Computed values

SnS (Pnma), -2.4% biaxial strain in the (010) plane, other dimensions held | PBEsol | energy relative to the unstrained cell: 7.804 meV/atom | mean in-plane stress, positive in tension: -2.329 GPa